monoclinic ordered Ge0.5Si2.5N4 (Pm), biaxial ε∥ = -0.8%, (001) plane / HSE06@PBE / calculated smallest direct gap: 5.843 eV
rhombohedral Zn2HfSnO6 (R3), +1% uniaxial deformation along [11-20] / LDA / calculated smallest direct gap: 2.619 eV